Computed values

1. Bi₁₂MnO₂₀ (#5): r2SCAN+U site moments (Mn) 2.37 μB
2. Ba2ZrTiO6 (Fm-3m), Zr vacancy: r2SCAN with HSE06 band edges unpaired electrons (charge +2) 0.00, unpaired electrons (charge +1) 1, unpaired electrons (charge 0) 0.00, unpaired electrons (charge -4) 0.00
3. Li₂CdSiO₄ (#31), (120) surface plane, outermost layer Li, subsurface CdO, O and LiO₂: r2SCAN meta-GGA outer atoms move out from slab middle (Li) -0.11 Å
4. zinc-blende GaAs (F-43m), B on Ga's site next to Sn on Ga's site: HSE06 hybrid DFT binding energy (positive if they attract) (Fermi level at the valence band's top) 0.03 eV, binding energy (positive if they attract) (Fermi level at mid-gap) 0.03 eV, binding energy (positive if they attract) (Fermi level at the conduction band's bottom) 0.03 eV, binding energy (positive if they attract) (between neutral defects) 0.03 eV
5. CdIn₂SiAs₄ (#121), (110) surface plane, outermost layer As, subsurface 2 In, from the bulk band edges: HSE06 hybrid DFT ionization energy 5.28 eV
6. ZnTi3N2 (P63/mmc), (0001) surface, ending in Zn over Ti and, on the other side, ending in Ti over N: r2SCAN meta-GGA mean surface energy 1.92 J/m², mean tensile surface stress averaged over directions 1.2 N/m
7. CuP₁₅ (#2), (1̄11) surface plane, outermost layer P, subsurface P, CuP, P, P and 6 P: r2SCAN+rVV10 surface energy 0.23 J/m2
8. CHKN₂ (#19), (011) surface plane, outermost layer H, subsurface H and N, from the bulk band edges: HSE06 hybrid DFT electron affinity 0.33 eV
9. V2C (P-3m1), dilute Te solute: r2SCAN meta-GGA (remark: it replaces V) heat of solution at saturation 5.29 eV, change of volume 7.7 Å³ per solute atom
10. ZnSe, magnesium diffusing interstitially, doubly positive: r2SCAN meta-GGA (remark: this method missed its lab check) migration barrier (in all three dimensions) 0.79 eV
11. MnCr2Se6 (C2/m), (20-1) surface, ending in 3 Se over MnCr2: r2SCAN+rVV10 outer atoms move out from slab middle (Se) 0.02 Å
12. Gd₂CCl₂ (#164): r2SCAN+rVV10 computed layer band gap 1.08 eV
13. hafnon (HfSiO₄), Hᵢ–V_O complex: HSE06 hybrid DFT (remark: the atom fills the vacancy) binding energy (positive if they attract) (Fermi level at mid-gap) 2.08 eV
14. La3Pt2Si2N3 (I4/mmm), (101) surface, ending in La over N and La: r2SCAN meta-GGA work function 2.57 eV
15. InGaZnO₄ (#10), V_Zn–Mg_Zn complex, ordered mixed crystal: HSE06 hybrid DFT (remark: the host may rearrange around Mg_Zn–v_Zn(+1); a lower state of Mg_Zn–v_Zn(+1) may be missing; shallow levels aren't counted) highest stable charge 1 e
16. AgSbAsO₆ (#15), (113̄) surface plane, outermost layer O, subsurface a half layer of Ag, AsO₂ and O, from the bulk band edges: r2SCAN meta-GGA ionization energy 7.43 eV
17. RbIn₂PaBr₈ (#10): r2SCAN+rVV10 nearest neighbours (Pa–Br) 2.68 Å, nearest neighbours (In–Br) 2.95 Å, nearest neighbours (Rb–Br) 3.44 Å
18. SnSiS3 (P21/c), (100) surface, ending in half a plane of S over Si: r2SCAN+rVV10 cleavage energy 19.6 meV/Å², tensile surface stress averaged over directions 0.0 N/m
19. C₇H₁₄AgF₃O₃S₄Si (#4), (101̄) surface plane, outermost layer F, subsurface 2 H (out of H₄F), a half layer of H₂C₄O₂, O, H₂F (out of H₄F), SF, S, C and 2 H, from the bulk band edges: HSE06 hybrid DFT electron affinity 1.62 eV
20. PbTiO₃ (#15), Ni_Ti, reduced coordinates (0, 0.7, 0.25), position 4e: HSE06 hybrid DFT (remark: further charges may be stable) transition level above valence band (-1/-2) 1.32 eV, transition level below conduction band (-1/-2) 2.53 eV, transition level above valence band (-2/-4) 3.84 eV, transition level below conduction band (-2/-4) 0.01 eV
21. Li₂SnS₃ (#15), (001) surface plane, outermost layer a half layer of Li, subsurface 3 S: r2SCAN meta-GGA outer atoms move out from slab middle (Li) -0.63 Å
22. Ba₂SiTe₂Se₂ (#11), (011) surface plane, outermost layer BaTe, subsurface Se: r2SCAN+rVV10 tensile surface stress averaged over directions 0.3 N/m
23. YCrI6 (C2): HSE06 hybrid DFT computed layer band gap 2.17 eV
24. m-ZrO₂, F_O–Cl_O complex: HSE06 hybrid DFT binding energy (positive if they attract) (Cl_O(+1) + F_O(+1) → Cl_O–F_O(+2)) 0.03 eV, binding energy (positive if they attract) (Cl_O(0) + F_O(+1) → Cl_O–F_O(+1)) 0.19 eV, binding energy (positive if they attract) (Cl_O(0) + F_O(0) → Cl_O–F_O(0)) 0.37 eV, binding energy (positive if they attract) (Cl_O(-1) + F_O(0) + e⁻ → Cl_O–F_O(-2)) 0.37 eV
25. K6Si2O7 (P21/c): r2SCAN with HSE06 band edges (remark: only lower bounds) p type limit above valence band 0.45 eV, n type limit below conduction band 0.76 eV
26. La₃TiBi₅ (#193), (0001) surface plane, outermost layer a half layer of TiBi₂, subsurface La₃Bi₃: r2SCAN+rVV10 outer atoms move out from slab middle (Ti) -0.58 Å, outer atoms move out from slab middle (Bi) -0.08 Å
27. CaAs₂O₆ (#162), V_O⁰, at the O-rich extreme: r2SCAN meta-GGA defect formation energy 4.18 eV
28. Ta₄NiP (#124), (101) surface plane, outermost layer 2 Ta, subsurface NiP: r2SCAN meta-GGA work function 4.19 eV
29. K₂HfH₆ (#189), self-localized electron: r2SCAN meta-GGA trapping energy 0.20 eV, level below conduction band 0.59 eV, distortion energy 0.39 eV
30. Na3Tm2InSe6 (C2/m), Na vacancy, site 4g at 0 0.33 0, in the growth that favours it most: r2SCAN+rVV10 with HSE06 band edges (remark: further charges may be stable) formation energy with Fermi level in mid gap 0.31 eV
31. AgV₃O₈ (#11), (100) surface plane, outermost layer O, subsurface O and VO: r2SCAN meta-GGA outer atoms move out from slab middle (O) -0.08 Å
32. Sr₂CoRuSi₂ (#115): r2SCAN+rVV10 site moments (Sr) 0.05 μB